Calculated properties

1. RuRh₃ (I4/mmm): vdW-DF3-opt2 electronic DOS in a window of about ±0.2 eV centered on the Fermi energy 1.175 states/eV per atom
2. SnHgSe2 (R3m), sheet, 2 layers: HSE06+D3(BJ) (remark: doubtful) CBM depth below vacuum 4.11 eV